Simulation summary

We ran r2SCAN on Co6Ir2CuRu6 (space group Cm) (remark: not the ground state) and found that its mean density of states in a window of roughly ±0.4 eV centred on EF is 1.124 states/eV per atom, its near-EF spin polarization is -14.36 % and its largest local spin magnetic moment μ_spin is 1.859 μB.

When a (100) film of GaZnCuIr (t ≈ 10 Å, outermost Cu atoms replaced with Au) is calculated with HSE06, the E_vac − EF is 4.59 eV.

We ran r2SCAN on IrRu2Si3(1 0 1) (space group P4/mmm) (11.2-Å-thick slab) and found that its surface energy σ is 1.62 J/m^2.

When SnInAgTe4 (space group I-4) is calculated with r2SCAN, the a-axis lattice constant is 6.317 Å and the unit cell dimension c is 12.36 Å.

When a neutral In vacancy (site 2 of 4) in In4Ga3As2Sb5 (space group P1) (28-atom cell) is calculated with PBEsol, the mean radial shift ⟨Δr⟩ of the defect's first neighbours (negative if inward) is -0.489 Å and the maximum host-atom displacement is 2.808 Å.

When the (110) surface of VRu2Zn (space group Fm-3m) (4.2 Å film) is calculated with r2SCAN, the computed bandgap energy is 0.00 eV.

We ran HSE06 on a Mo(Ti) center (site 5 of 5) in NbTi5HfN7 (space group Imm2) (Mo doping level: 10%) (remark: doubtful: the cells may differ in a second way, such as a distortion that only some of them made, so their differences needn't come from the stated change) and found that its mean density of states in a window of roughly ±0.4 eV centred on EF is 0.252 states/eV per atom.

When AgRh4Sr2Sb3 (space group P-4m2) is calculated with BEEF-vdW, the mean density of states in a window of roughly ±0.4 eV centred on EF is 0.642 states/eV per atom.

We ran LDA on the (1 1 0) face of Cs2ZrCl6 (cesium hexachlorozirconate) (space group Fm-3m) (14.6-Å-thick slab) (remark: doubtful: it includes the strain energy of another functional's geometry) and found that its surface energy σ is 0.15 J/m^2.

When the (11-20) surface of HgGaSbTe (space group R3m) (11.1 Å film) is calculated with r²SCAN+D3(BJ), the ionisation energy is 4.94 eV.

We ran SevenNet-l3i5 (machine-learned potential) on ZnNiY2(1 1 0) (space group Fm-3m) (7.3-Å-thick slab) and found that its surface energy σ is 0.71 J/m^2.

We ran v2-sregTM on a Va(B)× center (site 2 of 5) in InB5P3As3 (space group Cm) (36-atom supercell) and found that its mean density of states in a window of roughly ±0.4 eV centred on EF is 0.095 states/eV per atom.

We ran HSE06 on an In(Al) center (site 1 of 3) in Al3AuNi4 (space group P4/mmm) (site fraction 1/12) and found that its mean density of states in a window of roughly ±0.4 eV centred on EF is 0.363 states/eV per atom.

When Ti3Co2Al3 (space group P-62m) is calculated with PET-OMat-S (machine-learned potential), the volume per atom is 14.7 Å^3/atom.

When a N(O) center (next to 3 Ir) in Ir3TiO8 (space group R-3) (site fraction 1/16) is calculated with r2SCAN, the substitution energy E_sub is 1.93 eV.

When Ni7Si3(1 0 0) (space group C2/m) (11.9-Å-thick slab) is calculated with r2SCAN, the E_vac − EF is 4.77 eV.

When TlKCl2(1 1 0) (space group Fm-3m) (5.3-Å-thick slab) is calculated with r2SCAN, the EA is 1.42 eV.

When CuSO4 (space group P21/m) is calculated with rev-vdW-DF2 (remark: not the ground state), the total magnetic moment per atom is 0.17 μ_B/atom.

When a Bi(Se) center (site 1 of 3) in Hg4CdSe3Te2 (space group C2) (site fraction 1/9) is calculated with r2SCAN, the computed energy gap between occupied and unoccupied states is 0.000 eV.

When NiZr4S8(1 0 0) (space group C2/m) (12.5-Å-thick slab) is calculated with HSE06 (remark: doubtful), the E_vac − EF is 3.51 eV.

We ran PBEsol on a Sn(Bi) center in HfBi2FeO6 (space group P21/c) (site fraction 1/8) and found that its substitution energy E_sub is -0.64 eV.

When Sn4Mn4YLa2 (space group Immm) is calculated with HSEsol (remark: not the ground state), the computed bandgap energy is 0.00 eV.

When a Li(i)× center in LuAlO3 (LuAP) (space group Imma) (40-atom supercell) is calculated with r2SCAN, the net μ_spin per cell is 1 μB and the largest local spin magnetic moment μ_spin is 0.120 μB.

We ran PBEsol+DMFT on a Ge(C) center (next to 3 Cr and 3 Ti) in Cr3TiC2Si2 (space group P3m1) (site fraction 1/8) and found that its largest screened d-shell local moment in the paramagnetic phase is 0.527 μB and its largest instantaneous d-shell magnetic moment is 1.983 μB.

When an O(i)× center in CrLiCs2I6 (space group P-3m1) (30-atom supercell) is calculated with r²SCAN+rVV10, the net μ_spin per cell is 11 μB and the largest local spin magnetic moment μ_spin is 3.226 μB.

When a Cd(Al) center (next to 3 Al, 2 Ni and 3 Pt) in Al4Cu2Ni3Pt (space group P3m1) (site fraction 1/16) is calculated with rMS-RPBEl (remark: doubtful: it includes the strain energy of another functional's geometry), the substitution energy E_sub is 1.62 eV.

When an In(Si) center in Sc3SiC (space group Pm-3m) (In doping level: 12.5%) is calculated with r2SCAN, the a-axis lattice constant is 4.433 Å, the average nearest-neighbor distance at the 12-coordinate dopant site is 3.181 Å and the relative change in mean atomic volume is 1.026 %.

We ran B3PW91 on RuTeSe (space group P2/m) (remark: doubtful) and found that its computed bandgap energy is 0.88 eV.

When Ag2TeS(1 0 0) (space group Cmc21) (11.1-Å-thick slab) is calculated with HSE06, the computed bandgap energy is 1.07 eV.

When PdPt8(1 1 0) (space group I4/mmm) (5.9-Å-thick slab) is calculated with HSE06, the mean density of states in a window of roughly ±0.2 eV centred on EF is 0.921 states/eV per atom.

When a (001) film of CeTeCl (t ≈ 8 Å, outermost Te atoms replaced with S) is calculated with r2SCAN, the mean density of states in a window of roughly ±0.2 eV centred on EF is 1.817 states/eV per atom, the near-EF spin polarization is 100 % and the largest local spin magnetic moment μ_spin is 1.019 μB.

We ran PBEsol on the (11-20) surface of V4GaGeC2 (space group P-6m2) (4.4 Å film) and found that its surface energy σ is 2.77 J/m^2.